Computed values

compound; space group; experimental value; theory; v_L [km/s]; transverse sound velocity [km/s]; θ_D [K]
Li; Im-3m; longitudinal speed of sound 6.033 km/s, transverse speed of sound 2.8 km/s, Debye temperature 335 K (calorimetric); r2SCAN+D3; 5.90; 2.83; 309
cubic Laves phase MgCu2; -; Debye temperature 332 K (C15); BEEF-vdW; 4.81; 2.48; 334
LaAuSb2; P4/nmm; -; MS2; 3.53; 1.89; 212